We ran HSE06 on SrPbGeO5 in P-1 and found that its calculated band gap is 2.8 eV.
When Zr3SnO8 in P-43m is calculated with r²SCAN, the ρ_calc is 6.41 g/cm³, the energy above the convex hull of competing phases is 48 meV per atom and the cohesive energy per atom is 6.81 eV atom⁻¹.
When a (11-1)-oriented surface of monoclinic iron phosphate in P2_1/c is calculated with r2SCAN+U, the specific surface energy is 0.6 J/m^2.
When Rb2Zn3SiP4 in C222 is calculated with Boltzmann equation in r2SCAN+rVV10, the fractional contribution of intermode tunnelling to κ_ph at room temperature from the phonon Boltzmann equation in r2SCAN is 7.54 %, the ratio of maximum to minimum directional lattice thermal conductivity at room temperature from the Boltzmann transport equation with the r2SCAN functional is 1.73, the r2SCAN BTE phonon thermal conductivity κ_ph in the direction of poorest heat conduction at room temperature is 1.30 W m⁻¹ K⁻¹, the average frequency-normalised phonon linewidth at room temperature (Boltzmann transport, r2SCAN) is 2.52 % and the r²SCAN+rVV10 κ_l,avg at room temperature is 1.93 W m⁻¹ K⁻¹.
When Ca2LaRuO6 in P2_1 is calculated with r²SCAN, the net spin moment is 0.0 Bohr magnetons per atom.
We ran r²SCAN on the (301) surface of TaMo2Be2 in P4/mbm and found that its specific surface energy is 3.5 J/m^2.
We ran r²SCAN on NaCu4S4 in P-3m1 and found that its average volume per atom is 17 Å³/atom.
When Hf3GeO8 in I-42m is calculated with perturbation theory (r2SCAN), the optical dielectric constant (AMSET input) is 4.5.